C₁₆H₁₁IS [No. 1] by r2SCAN-L (remark: doubtful: it includes the strain energy of another functional's geometry) -> formation energy 0.0 eV per atom
C₂H₆N₁₀O₂ [No. 2] by HSE06+BSE -> binding energy of the lowest direct exciton 1.733 eV, energy of the lowest bright exciton 3.402 eV, refractive index at 589 nm with excitons 1.897
C22H19NOSe [P1], at 1 GPa by r2SCAN+D3(BJ) -> calculated band gap 2.2 eV
MgZnO₂ [No. 156], ε_[11-20] = -3%, uniaxial by LDA+U -> energy relative to the unstrained cell 4.605 meV/atom, uniaxial stress, positive in tension -4.284 GPa
WMoAs₂Br₂ [No. 156], +2% equibiaxial strain in (0001) by vdW-DF -> hole mass (harmonic mean over directions) 3.579 m_e
α-nickel molybdate [No. 12] by B3PW91 -> calculated band gap 4.3 eV; vs lab value: band gap = 2.0 eV
Ti2HfIr2CoAl2 [P-4m2] by MACE-MPA-0 (machine-learned potential) -> shear modulus (Hill average) 41.34 GPa, Young's modulus (Hill average) 114.5 GPa, elastic constant C11 235.9 GPa, elastic constant C12 147.6 GPa, elastic constant C13 161.7 GPa, elastic constant C33 156.9 GPa
ZrPtGe [No. 62], +0.5% equibiaxial strain in (001) by AM05 -> density of states within about 0.4 eV of the Fermi level 0.302 states/eV per atom
ThBi [No. 166] by LDA -> density of states within about 0.2 eV of the Fermi level 1.069 states/eV per atom, mean Fermi velocity 5.407 10⁵ m/s
Fe3Sn [P63/mmc], +0.5% biaxial strain in the (10-10) plane by PBEsol -> calculated band gap 0.0 eV
Mn₈Ge [No. 139] by PBEsol -> volume 11 Å³ per atom
ScSiSe₃ [No. 148], +1.5% equibiaxial strain in (0001) by PET-MAD-S 1.6+D3(BJ) (machine-learned potential) -> energy relative to the unstrained cell 4.111 meV/atom, mean in-plane stress, positive in tension 1.783 GPa
URhAl [No. 189], ε_[0001] = +1.5%, uniaxial by optB88-vdW -> density of states within about 0.2 eV of the Fermi level 1.578 states/eV per atom, spin polarisation near the Fermi level 48.73 %, largest spin moment on one atom 1.809 μB; vs lab value: unstrained URhAl (ZrNiAl type, P-62m): ordered moment = 0.94 μB (for U, polarized neutron diffraction)
LaPtPb₂Si [No. 107] by PBEsol -> lowest optical phonon at the zone centre (negative if imaginary) 48.56 cm⁻¹
Pt₂RhCo₄Ni [No. 123] by LDA (VWN) -> calculated band gap 0.0 eV
Lu₂SSe₂ [No. 71] by HSE06 -> calculated smallest direct gap 2.304 eV